DFT results

Compound & Space group & Functional & Result \\
\hline
ordered Mg0.25Zn0.75 & R-3m, No. 166 & r²SCAN & ρλ along the worst axis 14.4 ×10⁻¹⁶ Ω m² \\
YMgZr2Ir4 & R-3m & r²SCAN & ρλ along the worst axis 15.8 ×10⁻¹⁶ Ω m²; current spin polarization 77 % \\
B2 Ni7 Y3 & P63/mmc, No. 194 & r²SCAN & ρλ along the worst axis 21.9 ×10⁻¹⁶ Ω m² \\
CrMn2Fe4 & P1 & r²SCAN & ρλ along the worst axis 27.1 ×10⁻¹⁶ Ω m²; current spin polarization 58 % \\
La1 Pt1 Sb1 & P63/mmc, No. 194 & r2SCAN+rVV10 & ρλ along the worst axis 68.6 ×10⁻¹⁶ Ω m² \\
V10Mo & C2/m & r²SCAN & ρλ along the worst axis 12.6 ×10⁻¹⁶ Ω m² \\
In3 Nb12 Sb1 & Pmmm, No. 47 & r²SCAN & ρλ along the worst axis 13.2 ×10⁻¹⁶ Ω m²; current spin polarization 1 % \\
N3 Sr1 Zr2 & Immm, No. 71 & r²SCAN & ρλ along the worst axis 32.2 ×10⁻¹⁶ Ω m² \\
Ni1 Sn2 Ti8 & Cm, No. 8 & r²SCAN & ρλ along the worst axis 62.4 ×10⁻¹⁶ Ω m²; current spin polarization -30 % \\
Hf4 O1 & R-3, No. 148 & r²SCAN & ρλ along the worst axis 69.9 ×10⁻¹⁶ Ω m² \\
La3Ni4Zn4 & Immm & r²SCAN & ρλ along the worst axis 28.9 ×10⁻¹⁶ Ω m² \\
Cr1 Ir1 Ni2 & Pmm2, No. 25 & r²SCAN & ρλ along the worst axis 16.3 ×10⁻¹⁶ Ω m² \\